Computed values

According to PBEsol, LaLuAl2O6 (P4/mmm) (at 4.5 GPa) has a hole effective mass (harmonic mean over directions) of 1.314 m0.
According to r2SCAN, hexagonal Mg2LaTe3F (P-6m2, no. 187) has a hole effective mass (harmonic mean over directions) of 0.479 m0.
At the PBEsol level, monoclinic GeSiO4 (C2, no. 5) ([100] axis strained uniaxially by +1.5%) (remark: doubtful) shows a hole effective mass (harmonic mean over directions) of 4.588 m0.
At the PBE+D3(BJ) level, monoclinic GaSbS3 (C2/m, no. 12) (remark: doubtful) shows a hole effective mass (harmonic mean over directions) of 0.703 m0.